Simulation summary

An O atom (bonded to 1 In, 1 Ga and 1 Zn; to 2 In, 1 Ga and 1 Zn without the defect; 3.82 Å from the defect) at an O vacancy holding two H (charge 0; as two H on metals; the missing O was bonded to 1 In, 1 Ga and 1 Zn; nearest metals Ga at 1.8 Å, Zn at 2.2 Å, In at 2.3 Å, Zn at 2.8 Å and Ga at 3.6 Å) in InGaZnO4 (amorphous) was studied in r2SCAN (remark: not checked against measurements; a learned potential made the glass; includes a lasting rearrangement of the glass; with the core hole its sign may differ), where its ΔE_B(O 1s, initial state) with respect to the pristine-film O average equals -0.36 eV and its initial-state ΔBE(O 1s) vs. the same atom without the defect equals -0.27 eV.